Simulation summary

r2SCAN on r2SCAN+rVV10 geometries gives a Cl atom (in BCl2; bonded to B, and to Ru of the surface; one of 2 alike) of the adsorbed product of the step BCl3 → BCl2* + Cl* on adsorbate-free Ru(0001) (surface concentration Γ = 0.99 nm⁻²) (remark: the product may have lower forms) a Cl Bader charge (ground state) of -0.61 e, a Bader charge on core-ionised Cl, counting the hole's positive charge of -0.06 e and a Bader electrons gained by the adsorbate upon core-hole creation (overestimates the charge transfer) of 0.68.

r2SCAN meta-GGA predicts that a self-supporting film (orientation (10-10), thickness 0.84 nm) of MoP (molybdenum monophosphide) (P-6m2) (6-atomic-layer slab, asymmetric termination, ordered F adsorption on the P-terminated top side at a coverage of 9.7 × 10¹⁴ atoms/cm²) has a relaxed interlayer spacing d_1,2 (layers numbered from the top) of 1.028 Å, a relaxed interlayer spacing d_2,3 (layers numbered from the top) of 1.869 Å and a relaxed interlayer spacing d_3,4 (layers numbered from the top) of 0.951 Å.

r2SCAN+rVV10 predicts that the reaction O-[C3H9Si]* + HfCp2Cl2 → O-Hf(C5H5)2Cl* + [C3H9Si]Cl (HfCp2Cl2 = dichlorobis(cyclopentadienyl)hafnium) at a full inhibitor layer of (dimethylamino)trimethylsilane (bound by SiMe3(NMe2) + H* → SiC3H9* + C2H7N; 2.5 per nm²), less one molecule per cell, on a-HfO2 (6.7 OH/nm²) (A = 1.19 nm² per cell) (remark: one patch of a glass that a learned potential made) has a Bader net atomic charge of the reacting O at the saddle point of -1.41 e, a Bader net atomic charge of the reacting Si at the saddle point of 2.90 e, a Bader net atomic charge of the reacting Hf at the saddle point of 2.32 e and a Bader net atomic charge of the reacting Cl at the saddle point of -0.75 e.

r2SCAN meta-GGA gives TiN (titanium(III) nitride) (Fm-3m) (under (110)[1-10] shear, all other stress components relaxed) (remark: past the first instability in r2SCAN) a shortest Ti–N bond length at peak stress among bonds present in the unstrained crystal of 1.99 Å and a largest separation of initially neighbouring titanium and nitrogen atoms at the highest stress reached of 2.42 Å.

r2SCAN meta-GGA predicts that a Ga atom (with a share of the trapped electrons; neighbours O at 1.89, 1.90 and 1.91 Å; nearest metal Zn at 2.49 Å; 3.44 Å from the defect) at interstitial H (charge -1; as a hydroxyl; nearest metals In at 2.5 Å, Zn at 2.6 Å, In at 2.8 Å, Zn at 2.8 Å and Zn at 2.8 Å) in a-InGaZnO4 at a low density of 4.75 g/cm³ (remark: not checked against measurements; a learned potential made the glass; metals trap two of the electrons, and in HSE06 such forms are almost never as stable as charge +1; includes a lasting rearrangement of the glass; without the cell's charged background, about 0.2 eV higher per unit of positive charge; with the core hole its sign may differ) has a Ga 1s binding energy shift without final-state effects, relative to the Ga average in the defect-free film of -0.49 eV and a Ga 1s binding energy shift in the initial-state approximation, relative to the same atom without the defect of -0.86 eV.

rev-vdW-DF2 gives the band of the antisymmetric Hf-N stretch of N bonded to two C and Hf (mixed with the rock of CH3 bonded to N; skeletal bend at N bonded to two C and Hf; one mode per cell) at the reacting site after the step O-H* + Hf(NEtMe)4 → O-Hf(NEtMe)3* + HNEtMe on Ge(100)-(2×1) with 0.5 ML OH and 0.5 ML H (one of each on every dimer, OH all on one side of the row) (in-plane cell area of 1.3 nm²) (remark: the product may have lower forms) a mean internuclear distance r of the bonds taking part in the stretch of 2.062 Å.

HSE06 hybrid DFT predicts that polar Pca2₁ Hf0.5Zr0.5O2 with cation-site fractions of 12.5% Gd and 12.5% Nb (stress-free, one Hf12Zr12Gd4Nb4O64 SQS, monodomain, 1 = long axis, 3 = polarization direction with fluorite as the nonpolar reference) (remark: not checked against measurements) has a stiffness coefficient C44 of 81 GPa, a stiffness coefficient C55 of 58 GPa and a stiffness coefficient C66 of 104 GPa.

rev-vdW-DF2 predicts that AlF-covered Al/Ir-terminated IrAl(110) (in-plane cell area 1.02 nm²) (remark: not checked against measurements; the surface itself rearranges; at best metastable in rev-vdW-DF2) has an average adsorption energy per adsorbate at a coverage of 12.7 nm⁻² (negative if bound) of -2.41 eV.